DFT results

When the (110) wolframite-type MgMoO4 surface (10.9 Å film) is calculated with HISS, the ionization potential is 9.45 eV.

When the (100) surface of NiCu2Al [I4/mmm] (7.0 Å film) is calculated with AM05, the average DOS within approximately ±0.2 eV of the Fermi level is 0.448 states/eV per atom.

When Ge4 Ni3 Pt1 Si4 [I4/mmm, no. 139] is calculated with DFT-r2SCAN, the average DOS within approximately ±0.4 eV of the Fermi level is 0.301 states/eV per atom and the mixing enthalpy with respect to P4/mmm NiSiGe and P4/mmm PtSiGe is 8.425 meV atom⁻¹.

When a neutral vacant Ta site (next to 2 Mo and 6 W) in Ta6W5Mo intermetallic [Immm, no. 71] (24-atom cell) is calculated with r2SCAN+SOC, the average DOS within approximately ±0.4 eV of the Fermi level is 0.825 states/eV per atom.

When the (100) surface of Zr2Zn3 [P4/mbm] (9.7 Å film) is calculated with DFT-PBEsol, the specific surface energy is 1.92 J m⁻².

We ran DFT-PBEsol on Gd2O3 (gadolinium oxide) [C2/m, no. 12] and found that its largest on-site spin moment is 6.778 μB.

When Ge substituting for Bi in LaBiO4 [P21/c] (1 in 4) is calculated with DFT-r2SCAN, the total spin magnetic moment of the cell is 1 μB and the largest on-site spin moment is 0.623 μB.

We ran DFT-HSE06 on Br substituting for O (4-fold site) in Zr3GeO8 [Fmm2] (1 in 16) and found that its substitution energy E_sub is 6.84 eV.

We ran PET-MAD-S 1.6 (machine-learned potential) on Al3 Ge4 Mo4 Si1 [Imm2, no. 44] and found that its cell volume per atom is 14.7 Å³/atom.

When the (010) surface of Sc6Au5Ga [Cmmm] (7.1 Å film) is calculated with optB88-vdW (remark: doubtful), the average DOS within approximately ±0.2 eV of the Fermi level is 0.916 states/eV per atom.

We ran DFT-HSE06 on the (11-20) face of FeCo4Ni intermetallic [P3m1, no. 156] (3.7 Å film) (remark: doubtful: the cells may differ in a second way, such as a distortion that only some of them made, so their differences needn't come from the stated change) and found that its magnetic moment per atom is 2.01 μB per atom.

When Hg substituting for Zn in Mg3Sc2Au2Zn [P-4m2] (1 in 4) is calculated with r2SCAN+rVV10, the average DOS within approximately ±0.4 eV of the Fermi level is 0.452 states/eV per atom.

We ran DFT-PBEsol on the (0001) face of CaPd3Au2 intermetallic [R-3m, no. 166] (21.0 Å film) and found that its workfunction is 3.77 eV.

We ran r2SCAN+D3(BJ) on the (10-10) face of BaPdIn intermetallic [P-62m, no. 189] (6.7 Å film) and found that its workfunction is 2.17 eV.

We ran DFT-HSE06 on an Ag atom occupying an In lattice site in Ca5In intermetallic [P4/mmm, no. 123] (1 in 4) and found that its substitution energy E_sub is 0.52 eV.

When Al2 As1 In8 P1 Sb8 [C222, no. 21] is calculated with DFT-PBEsol, the enthalpy of formation is -0.08 eV per atom.